DFT results

According to HSE, In substituting for P near the interface between Al$_2$O$_3$ and In-terminated InP(001) (7.8 Å into the InP from interface 2, the lower cation-terminated (001) face of InP against Al2O3, at a site bonded to 4 In) (remark: one site in one model; a metastable level; includes a wider rearrangement of the stack; its depth differs with its charge; this method missed its lab check) has a +4/+3 trap level above the InP valence band edge of 0.27 eV, a CTL (+4/+3) depth below the InP CBM of 1.05 eV, an E(+4/+3) − E$_V$, with E$_V$ of amorphous Al$_2$O$_3$ of 1.51 eV and an E$_C$ − E$_t$ (+4/+3, a-Al$_2$O$_3$) of 3.93 eV.